DFT (PBEsol) gives intermetallic Fe₃Zn₁₀ in Fmm2 an average phonon-limited current spin polarization of 81 %, a max. current spin polarization P_max over all directions (e–ph scattering only) of 92 %, a magnitude of the average transport spin polarization (electron–phonon scattering only) of 81 % and a phonon contribution to the resistivity at room temperature along the best-conducting axis of 47.39 μΩ-cm. DFT (PBEsol) predicts that MnAuSn in F-43m has an average phonon-limited current spin polarization of 94 %, a max. current spin polarization P_max over all directions (e–ph scattering only) of 94 %, a magnitude of the average transport spin polarization (electron–phonon scattering only) of 94 % and a phonon contribution to the resistivity at room temperature along the best-conducting axis of 10.65 μΩ-cm. DFT (PBEsol) gives intermetallic Fe₇Co in Im3̄m an average phonon-limited current spin polarization of 27 %, a max. current spin polarization P_max over all directions (e–ph scattering only) of 27 %, a magnitude of the average transport spin polarization (electron–phonon scattering only) of 27 % and a phonon contribution to the resistivity at room temperature along the best-conducting axis of 7.49 μΩ-cm. DFT (PBEsol) gives intermetallic Mn₂Fe₃Al₃ in Immm an average phonon-limited current spin polarization of 61 %, a max. current spin polarization P_max over all directions (e–ph scattering only) of 72 %, a magnitude of the average transport spin polarization (electron–phonon scattering only) of 61 % and a phonon contribution to the resistivity at room temperature along the best-conducting axis of 18.18 μΩ-cm. DFT (PBEsol) gives Co2Al in P-3m1 an average phonon-limited current spin polarization of 85 %, a max. current spin polarization P_max over all directions (e–ph scattering only) of 89 %, a magnitude of the average transport spin polarization (electron–phonon scattering only) of 85 % and a phonon contribution to the resistivity at room temperature along the best-conducting axis of 13.52 μΩ-cm. DFT (PBEsol) gives intermetallic NbMn₂Ni₉ in P4/mmm an average phonon-limited current spin polarization of 34 %, a max. current spin polarization P_max over all directions (e–ph scattering only) of 35 %, a magnitude of the average transport spin polarization (electron–phonon scattering only) of 34 % and a phonon contribution to the resistivity at room temperature along the best-conducting axis of 17.35 μΩ-cm. DFT (PBEsol) predicts that iron cobalt silicide (Fe₁₄CoSi) in Cmmm has an average phonon-limited current spin polarization of 43 %, a max. current spin polarization P_max over all directions (e–ph scattering only) of 50 %, a magnitude of the average transport spin polarization (electron–phonon scattering only) of 43 % and a phonon contribution to the resistivity at room temperature along the best-conducting axis of 18.77 μΩ-cm. DFT (PBEsol) predicts that intermetallic Mn₃Co₄Ga in I4/mmm has an average phonon-limited current spin polarization of 100 %, a max. current spin polarization P_max over all directions (e–ph scattering only) of 100 %, a magnitude of the average transport spin polarization (electron–phonon scattering only) of 100 % and a phonon contribution to the resistivity at room temperature along the best-conducting axis of 36.40 μΩ-cm. DFT (PBEsol) predicts that intermetallic MnPt₁₂Sn₃ in P4/mmm has an average phonon-limited current spin polarization of 26 %, a max. current spin polarization P_max over all directions (e–ph scattering only) of 28 %, a magnitude of the average transport spin polarization (electron–phonon scattering only) of 26 % and a phonon contribution to the resistivity at room temperature along the best-conducting axis of 34.08 μΩ-cm. DFT (PBEsol) predicts that intermetallic Fe₄Pt in I4/m has an average phonon-limited current spin polarization of 86 %, a max. current spin polarization P_max over all directions (e–ph scattering only) of 87 %, a magnitude of the average transport spin polarization (electron–phonon scattering only) of 86 % and a phonon contribution to the resistivity at room temperature along the best-conducting axis of 3.77 μΩ-cm. DFT (PBEsol) gives iron cobalt germanide (Fe₃Co₄Ge₂) in P3̄m1 an average phonon-limited current spin polarization of 85 %, a max. current spin polarization P_max over all directions (e–ph scattering only) of 96 %, a magnitude of the average transport spin polarization (electron–phonon scattering only) of 85 % and a phonon contribution to the resistivity at room temperature along the best-conducting axis of 7.73 μΩ-cm. DFT (PBEsol) gives TiFe14Si in Cmmm an average phonon-limited current spin polarization of 12 %, a max. current spin polarization P_max over all directions (e–ph scattering only) of 25 %, a magnitude of the average transport spin polarization (electron–phonon scattering only) of 12 % and a phonon contribution to the resistivity at room temperature along the best-conducting axis of 20.31 μΩ-cm. DFT (PBEsol) predicts that Sc3In in Pm-3m has an average phonon-limited current spin polarization of -49 %, a max. current spin polarization P_max over all directions (e–ph scattering only) of 49 %, a magnitude of the average transport spin polarization (electron–phonon scattering only) of 49 % and a phonon contribution to the resistivity at room temperature along the best-conducting axis of 41.36 μΩ-cm. DFT (PBEsol) gives copper manganese selenide (Cu₂MnSe₄) in Imma an average phonon-limited current spin polarization of 14 %, a max. current spin polarization P_max over all directions (e–ph scattering only) of 24 %, a magnitude of the average transport spin polarization (electron–phonon scattering only) of 14 % and a phonon contribution to the resistivity at room temperature along the best-conducting axis of 49.20 μΩ-cm. DFT (PBEsol) gives iron aluminum boride (Fe₆AlB₂) in Immm an average phonon-limited current spin polarization of 78 %, a max. current spin polarization P_max over all directions (e–ph scattering only) of 81 %, a magnitude of the average transport spin polarization (electron–phonon scattering only) of 78 % and a phonon contribution to the resistivity at room temperature along the best-conducting axis of 41.18 μΩ-cm. DFT (PBEsol) gives intermetallic FeIr₂ in Immm an average phonon-limited current spin polarization of 19 %, a max. current spin polarization P_max over all directions (e–ph scattering only) of 29 %, a magnitude of the average transport spin polarization (electron–phonon scattering only) of 19 % and a phonon contribution to the resistivity at room temperature along the best-conducting axis of 11.54 μΩ-cm. DFT (PBEsol) predicts that intermetallic Fe₃Co₄Al in P4/mmm has an average phonon-limited current spin polarization of 89 %, a max. current spin polarization P_max over all directions (e–ph scattering only) of 90 %, a magnitude of the average transport spin polarization (electron–phonon scattering only) of 89 % and a phonon contribution to the resistivity at room temperature along the best-conducting axis of 4.17 μΩ-cm. DFT (PBEsol) predicts that Fe5Si in P-3m1 has an average phonon-limited current spin polarization of 53 %, a max. current spin polarization P_max over all directions (e–ph scattering only) of 68 %, a magnitude of the average transport spin polarization (electron–phonon scattering only) of 53 % and a phonon contribution to the resistivity at room temperature along the best-conducting axis of 17.69 μΩ-cm. DFT (PBEsol) gives intermetallic MnCoAl₂ in P4/mmm an average phonon-limited current spin polarization of 42 %, a max. current spin polarization P_max over all directions (e–ph scattering only) of 47 %, a magnitude of the average transport spin polarization (electron–phonon scattering only) of 42 % and a phonon contribution to the resistivity at room temperature along the best-conducting axis of 9.05 μΩ-cm. DFT (PBEsol) gives Zn₂MnBa₂As₂O₂ in I4/mmm an average phonon-limited current spin polarization of 20 %, a max. current spin polarization P_max over all directions (e–ph scattering only) of 66 %, a magnitude of the average transport spin polarization (electron–phonon scattering only) of 20 % and a phonon contribution to the resistivity at room temperature along the best-conducting axis of 45.04 μΩ-cm. DFT (PBEsol) gives intermetallic Fe₅Co in Cmmm an average phonon-limited current spin polarization of 41 %, a max. current spin polarization P_max over all directions (e–ph scattering only) of 46 %, a magnitude of the average transport spin polarization (electron–phonon scattering only) of 41 % and a phonon contribution to the resistivity at room temperature along the best-conducting axis of 7.53 μΩ-cm. DFT (PBEsol) gives Fe3Zn4 in P63/m an average phonon-limited current spin polarization of 91 %, a max. current spin polarization P_max over all directions (e–ph scattering only) of 93 %, a magnitude of the average transport spin polarization (electron–phonon scattering only) of 91 % and a phonon contribution to the resistivity at room temperature along the best-conducting axis of 8.38 μΩ-cm. DFT (PBEsol) gives Fe3Ni4H in I4/mmm an average phonon-limited current spin polarization of 85 %, a max. current spin polarization P_max over all directions (e–ph scattering only) of 94 %, a magnitude of the average transport spin polarization (electron–phonon scattering only) of 85 % and a phonon contribution to the resistivity at room temperature along the best-conducting axis of 3.30 μΩ-cm. DFT (PBEsol) gives L10 PtFe an average phonon-limited current spin polarization of 78 %, a max. current spin polarization P_max over all directions (e–ph scattering only) of 80 %, a magnitude of the average transport spin polarization (electron–phonon scattering only) of 78 % and a phonon contribution to the resistivity at room temperature along the best-conducting axis of 3.66 μΩ-cm.